Computed values

[PBEsol ΔSCF on r2SCAN+rVV10 geometries] clean TiN(100), C atom (in C2H6N; bonded to 3 H and N; one of 2 alike) of the adsorbed product of the step Sn(NMe2)4 → Sn(NMe2)3* + NMe2*, coverage 0.86 per nm² (remark: its lab check passed, but had no case like this; the product may have lower forms; the hole is probably overscreened in this small cell): EB(C 1s) (EF = 0, calibrated to one experimental line) = 286.02 eV
[HSE06 ΔSCF on r2SCAN+rVV10 geometries] GaN(0001) with 0.75 ML OH and 0.25 ML H2O together capping every top Ga atom, C atom (in C5HF6O2, which has no bond to the surface; bonded to H and 2 C) of reacted hexafluoroacetylacetone (enol) (split into C5HF6O2 (with no bond to the surface) and H (on O)), coverage 0.95 per nm² (remark: its lab check passed, but had no case like this; the slab has an unscreened polarization field; the surface is metastable, as it has a lower form; the slab's own field lowers the top's lines by roughly 0.2 eV against the substrate's; other products may be lower): binding energy Eb of the carbon 1s level with respect to the vacuum level of the surface without adsorbates (calibrated to one measured line) = 289.46 eV
[PBEsol ΔSCF on r2SCAN+rVV10 geometries] (0001) face of hexagonal-phase La2O3 after hydroxylation, with OH at an areal density of 10.0 nm⁻², C atom (in C6H6N; bonded to H and 2 C; one of 5 alike) of the adsorbed product of the step OH* + aniline → NHPh* + H2O, coverage 0.83 per nm² (remark: its lab check passed, but had no case like this; one of several forms of this termination; the surface is metastable, as it has a lower form; the product may have lower forms; a little less sure, as it converged slowly): binding energy Eb of the carbon 1s level with respect to the vacuum level of the surface without adsorbates (calibrated to one measured line) = 287.98 eV
[HSE06 ΔSCF on r2SCAN+rVV10 geometries] hydroxyl-covered monoclinic HfO2(-111) with OH densities of 2.3 nm⁻² (terminal) and 2.3 nm⁻² (bridging), C atom (bonded to 3 H and C) of intact adsorbed RuCpEt(CO)2, coverage 0.76 per nm² (remark: its lab check passed, but had no case like this): binding energy Eb of the carbon 1s level with respect to the vacuum level of the surface without adsorbates (calibrated to one measured line) = 289.70 eV
[r2SCAN ΔSCF on r2SCAN+rVV10 geometries] Si(100)-(2×1) with every dimer capped by one OH and one H, the OH groups aligned on one side of the row, C atom (in a molecule with no bond to the surface; bonded to H and 2 N; C-N 1.32 to 1.34 Å) of intact adsorbed 1,2,4-triazole, coverage 0.85 per nm² (remark: the surface is metastable, as it has a lower form): binding energy Eb of the carbon 1s level with respect to the vacuum level of the surface without adsorbates (calibrated to one measured line) = 291.44 eV
[RPBE ΔSCF on r2SCAN+rVV10 geometries] clean Ir(111) surface, C atom (bonded to H and 2 C, and to Ir of the surface; C-C 1.44 to 1.48 Å, C-surface Ir 2.16 Å) of intact adsorbed Ir(acac)3, coverage 0.63 per nm² (remark: its lab check passed, but had no case like this): EB(C 1s) (EF = 0, calibrated to one experimental line) = 284.22 eV
[PBEsol ΔSCF on r2SCAN+rVV10 geometries] unterminated 4H-SiC(11-20) surface, surface C atom (bonded to H and 3 Si; level with the adsorbate-free surface's top heavy atom) beside reacted H2S (split into SH (on Si) and H (on C)), coverage 0.93 per nm² (remark: its lab check passed, but had no case like this; other products may be lower): binding energy Eb of the carbon 1s level with respect to the vacuum level of the surface without adsorbates (calibrated to one measured line) = 288.74 eV, C 1s binding energy shift relative to the substrate peak = 0.64 eV
[RPBE ΔSCF on r2SCAN+rVV10 geometries] clean Co(0001) surface, C atom (bonded to O and 2 C, and to Co of the surface) of intact adsorbed acetone, coverage 1.19 per nm²: EB(C 1s) (EF = 0, calibrated to one experimental line) = 285.05 eV
[PBEsol ΔSCF on r2SCAN+rVV10 geometries] TaN(100) (cubic, clean, distorted), C atom (bonded to 2 H, C and Zn, and to Ta of the surface; one of 2 alike) of intact adsorbed ZnEt2, coverage 0.65 per nm² (remark: its lab check passed, but had no case like this; the thin slab distorts; the surface is metastable, as it has a lower form; the slab is probably too thin, so it may be 0.4 eV off): EB(C 1s) (EF = 0, calibrated to one experimental line) = 284.74 eV
[PBEsol ΔSCF on r2SCAN+rVV10 geometries] clean InP(110), C atom (in C6H18N3Ti; bonded to 3 H and N; one of 6 alike) of the adsorbed product of the step Ti(NMe2)4 → Ti(NMe2)3* + NMe2*, coverage 0.68 per nm² (remark: its lab check passed, but had no case like this; the product may have lower forms): binding energy Eb of the carbon 1s level with respect to the vacuum level of the surface without adsorbates (calibrated to one measured line) = 290.64 eV
[PBEsol ΔSCF on r2SCAN+rVV10 geometries] bare Si0.5Ge0.5(100) in the p(2×2) buckled-dimer reconstruction, C atom (in C2H6Ga; bonded to 3 H and Ga; one of 2 alike) of reacted GaMe3 (split into C2H6Ga (on Ge) and CH3 (on Si)), coverage 0.82 per nm² (remark: its lab check passed, but had no case like this; one random arrangement of the alloy; other products may be lower): binding energy Eb of the carbon 1s level with respect to the vacuum level of the surface without adsorbates (calibrated to one measured line) = 288.79 eV
[RPBE ΔSCF on r2SCAN+rVV10 geometries] clean Cu(111) surface, C atom (in C11H10Co2O5; bonded to O and Co, and to Cu of the surface; C-O 1.17 Å, C-Co 1.84 Å, C-surface Cu 2.05 Å; one of 2 alike) of the adsorbed product of the step CCTBA → CO* + C11H10Co2O5* (CCTBA dissociates at its Co-C bond), coverage 1.14 per nm² (remark: its lab check passed, but had no case like this; the product may have lower forms): EB(C 1s) (EF = 0, calibrated to one experimental line) = 285.93 eV
[r2SCAN ΔSCF on r2SCAN+rVV10 geometries] OH-terminated α-cristobalite SiO2(101) bearing 4.9 single Si–OH groups per square nanometer, C atom (in C6H17N3Zr; bonded to 2 H and N) of the adsorbed product of the step O-Zr(NMe2)3* + H → O-Zr(NMe2)2(NMeCH2)* + H2 (earlier: Zr(NMe2)4 binds at O-H and loses NMe2 as HNMe2), coverage 0.61 per nm² (remark: its lab check passed, but had no case like this; the product may have lower forms; about the mean of a spin-split line): binding energy Eb of the carbon 1s level with respect to the vacuum level of the surface without adsorbates (calibrated to one measured line) = 289.58 eV
[PBEsol ΔSCF on r2SCAN+rVV10 geometries] bare β-Si3N4(0001), C atom (bonded to O and 2 C, and to N of the surface; one of 2 alike) of intact adsorbed hexafluoroacetylacetone (enol), coverage 0.67 per nm² (remark: its lab check passed, but had no case like this; the surface is metastable, as it has a lower form; at best metastable, as a reacted form is lower): binding energy Eb of the carbon 1s level with respect to the vacuum level of the surface without adsorbates (calibrated to one measured line) = 294.02 eV
[r2SCAN ΔSCF on r2SCAN+rVV10 geometries] clean RuAl(110), C atom (bonded to O and Co, and to 2 Ru and Al of the surface; one of 2 alike) of intact adsorbed dicobalt hexacarbonyl tert-butylacetylene, coverage 1.00 per nm² (remark: its lab check passed, but had no case like this; partly dissociated, with a bond stretched by over 18%; at best metastable, as a reacted form is lower): EB(C 1s) (EF = 0, calibrated to one experimental line) = 285.35 eV
[r2SCAN ΔSCF on r2SCAN+rVV10 geometries] p(2×2) asymmetric-dimer reconstruction of clean Ge(100), C atom (bonded to 3 H and Si; one of 3 alike) of intact adsorbed SiMe3(OMe), coverage 0.78 per nm² (remark: its lab check passed, but had no case like this): binding energy Eb of the carbon 1s level with respect to the vacuum level of the surface without adsorbates (calibrated to one measured line) = 289.31 eV
[PBEsol ΔSCF on r2SCAN+rVV10 geometries] amorphous InGaZnO4 with 6.9 OH per nm², C atom (in C4H12HfN2; bonded to 3 H and N; one of 4 alike) of the adsorbed product of the step O-H* + O-Hf(NMe2)3* → (O)2Hf(NMe2)2* + HNMe2 (earlier: Hf(NMe2)4 binds at O-H and loses NMe2 as HNMe2), coverage 0.86 per nm² (remark: its lab check passed, but had no case like this; one small patch, and a learned potential made the glass; the surface is metastable, as it has a lower form; the product may have lower forms): binding energy Eb of the carbon 1s level with respect to the vacuum level of the surface without adsorbates (calibrated to one measured line) = 289.99 eV
[PBEsol ΔSCF on r2SCAN+rVV10 geometries] hydroxylated monoclinic ZrO2(-111), with 4.5 bridging OH per nm², C atom (bonded to 3 H and O) of intact adsorbed Hf(MeCp)2Me(OMe), coverage 0.75 per nm² (remark: its lab check passed, but had no case like this): binding energy Eb of the carbon 1s level with respect to the vacuum level of the surface without adsorbates (calibrated to one measured line) = 290.65 eV
[PBEsol ΔSCF on r2SCAN+rVV10 geometries] clean Cu2O(111), C atom (in C11H19O2; bonded to 3 H and C; one of 6 alike) of reacted 2,2,6,6-tetramethyl-3,5-heptanedione (enol) (split into C11H19O2 (on Cu) and H (on O)), coverage 0.81 per nm² (remark: its lab check passed, but had no case like this; another termination may be more stable; the surface is metastable, as it has a lower form; includes a rearrangement of the slab; other products may be lower): binding energy Eb of the carbon 1s level with respect to the vacuum level of the surface without adsorbates (calibrated to one measured line) = 289.67 eV
[r2SCAN ΔSCF on r2SCAN+rVV10 geometries] hydroxylated α-Al2O3(0001) slab carrying 15.3 bridging OH groups per square nanometer of surface, C atom (in C10H14IrO4; bonded to 3 H and C; C-C 1.52 Å; one of 2 alike) of the adsorbed product of the step O-H* + Ir(acac)3 → O-Ir(acac)2* + Hacac, coverage 0.73 per nm² (remark: its lab check passed, but had no case like this; the product may have lower forms): binding energy Eb of the carbon 1s level with respect to the vacuum level of the surface without adsorbates (calibrated to one measured line) = 289.01 eV
[PBEsol ΔSCF on r2SCAN+rVV10 geometries] clean GaAs(110), C atom (bonded to 3 F and C; C-F 1.34 to 1.35 Å, C-C 1.53 Å) of intact adsorbed hexafluoroacetylacetone (enol), coverage 0.74 per nm² (remark: its lab check passed, but had no case like this): binding energy Eb of the carbon 1s level with respect to the vacuum level of the surface without adsorbates (calibrated to one measured line) = 296.37 eV
[PBEsol ΔSCF on r2SCAN+rVV10 geometries] clean Mo(110) surface, C atom (bonded to 2 H and 2 C) of intact adsorbed Si(nPr)(OMe)3, coverage 0.65 per nm² (remark: its lab check passed, but had no case like this; at best metastable, as a reacted form is lower; the hole is probably overscreened in this small cell; a charge-transfer final state, so the main line may lie higher): EB(C 1s) (EF = 0, calibrated to one experimental line) = 286.52 eV
[HSE06 ΔSCF on r2SCAN+rVV10 geometries] amorphous Ta2O5 surface at a coverage of 4.7 OH per nm², C atom (in C5H16NSi, which has no bond to the surface; bonded to 3 H and N; C-N 1.48 Å) of reacted SiMe3(NMe2) (turned into C5H16NSi (with H from the slab, with no bond to the surface)), coverage 0.79 per nm² (remark: its lab check passed, but had no case like this; one small patch, and a learned potential made the glass; the surface is metastable, as it has a lower form; other products may be lower): binding energy Eb of the carbon 1s level with respect to the vacuum level of the surface without adsorbates (calibrated to one measured line) = 292.01 eV
[r2SCAN ΔSCF on r2SCAN+rVV10 geometries] bare Pnma-NiSi(010) (shortest cell edge along b), C atom (bonded to 3 H and C; one of 4 alike) of intact adsorbed Si(OEt)4, coverage 0.44 per nm² (remark: its lab check passed, but had no case like this; the thin slab distorts; the surface is metastable, as it has a lower form): EB(C 1s) (EF = 0, calibrated to one experimental line) = 285.55 eV
[r2SCAN ΔSCF on r2SCAN+rVV10 geometries] bare Ta(110), C atom (in C6H18N3Ti; bonded to 3 H and N; C-N 1.47 Å; one of 5 alike) of the adsorbed product of the step Ti(NMe2)4 → Ti(NMe2)3* + NMe2*, coverage 0.81 per nm² (remark: its lab check passed, but had no case like this; the product may have lower forms): EB(C 1s) (EF = 0, calibrated to one experimental line) = 285.64 eV
[PBEsol ΔSCF on r2SCAN+rVV10 geometries] bare anatase TiO2(101), C atom (bonded to 2 H and 2 C) of intact adsorbed EtCOOH, coverage 0.86 per nm²: binding energy Eb of the carbon 1s level with respect to the vacuum level of the surface without adsorbates (calibrated to one measured line) = 291.07 eV
[PBEsol ΔSCF on r2SCAN+rVV10 geometries] bare Al(111), C atom (in C12H10Co2O6; bonded to 2 C and 2 Co) of reacted dicobalt hexacarbonyl tert-butylacetylene (rearranged), coverage 0.91 per nm² (remark: its lab check passed, but had no case like this; other products may be lower; a charge-transfer final state, so the main line may lie higher): EB(C 1s) (EF = 0, calibrated to one experimental line) = 284.31 eV
[PBEsol ΔSCF on r2SCAN+rVV10 geometries] clean AlN(10-10), C atom (in C2H6N; bonded to 3 H and N; C-N 1.45 Å; one of 2 alike) of reacted Sn(NMe2)4 (split into C4H12N2Sn (on Al and N), C2H6N (on Al and N) and C2H6N (on Al)), coverage 0.59 per nm² (remark: its lab check passed, but had no case like this; other products may be lower): binding energy Eb of the carbon 1s level with respect to the vacuum level of the surface without adsorbates (calibrated to one measured line) = 290.51 eV
[RPBE ΔSCF on r2SCAN+rVV10 geometries] clean Ni(111) surface, C atom (in CO; bonded to O, and to 3 Ni of the surface) of the adsorbed product of the step CoCp(CO)2 → Co(C5H5)(CO)* + CO*, coverage 1.20 per nm² (remark: its lab check passed, but had no case like this; the product may have lower forms): EB(C 1s) (EF = 0, calibrated to one experimental line) = 285.23 eV
[r2SCAN ΔSCF on r2SCAN+rVV10 geometries] clean C54-TiSi2(001), C atom (bonded to 2 C and 2 Co) of intact adsorbed dicobalt hexacarbonyl tert-butylacetylene, coverage 0.64 per nm² (remark: its lab check passed, but had no case like this; the thin slab distorts; the surface is metastable, as it has a lower form; partly dissociated, with a bond stretched by over 18%): EB(C 1s) (EF = 0, calibrated to one experimental line) = 283.60 eV
[PBEsol ΔSCF on r2SCAN+rVV10 geometries] bare Ru(0001), C atom (bonded to H, 2 C and Hf, and to Ru of the surface) of intact adsorbed Hf(MeCp)2Me(OMe), coverage 0.63 per nm² (remark: its lab check passed, but had no case like this; partly dissociated, with a bond stretched by over 18%; at best metastable, as a reacted form is lower): EB(C 1s) (EF = 0, calibrated to one experimental line) = 284.57 eV
[PBEsol ΔSCF on r2SCAN+rVV10 geometries] (0001)-oriented wurtzite-phase ZnO, surface-hydroxylated to 5.6 bridging OH groups/nm², C atom (in CH3O; bonded to 3 H and O) of the adsorbed product of the step OH* + MeOH → OMe* + H2O, coverage 0.92 per nm² (remark: the slab has an unscreened polarization field; the slab's own field lowers the top's lines by roughly 0.2 eV against the substrate's; the product may have lower forms): binding energy Eb of the carbon 1s level with respect to the vacuum level of the surface without adsorbates (calibrated to one measured line) = 289.72 eV